Simulation summary

formula  case  method  remark  result
AbbA CaB-stacked parallel CdBr₂-on-InSe heterobilayer  stacking notation starts at the bottom, capitals mark anions, common in-plane lattice imposed on the layers  rev-vdW-DF2  not checked against measurements  valence band maximum relative to the vacuum above -6.078 eV; conduction band minimum relative to the vacuum above -4.659 eV
3-layer stack of BN in Ab Bc Ca stacking  stacking listed bottom to top, anions in uppercase  optB86b-vdW  not checked against measurements  valence band maximum relative to the vacuum above -5.722 eV; conduction band minimum relative to the vacuum above -1.507 eV
SnS-type GeSe monolayer  +4% armchair strain, transverse lattice parameter fixed, optimized from a polar starting geometry  DFT (r2SCAN)  not checked against measurements  valence band maximum relative to the vacuum above -5.288 eV; conduction band minimum relative to the vacuum above -3.329 eV
an antiparallel bilayer of WSi2N4 in AbBcBbA CbBaBbC stacking  sites lettered from the bottom, anions in capitals  rev-vdW-DF2 with spin-orbit coupling  not checked against measurements  valence band maximum relative to the vacuum above (at Γ) -5.337 eV; share of the valence band maximum on layer 1 from the bottom 50 %; share of the valence band maximum on layer 2 from the bottom 50 %; conduction band minimum relative to the vacuum above (at K) -3.319 eV; share of the conduction band minimum on layer 1 from the bottom 50 %; share of the conduction band minimum on layer 2 from the bottom 50 %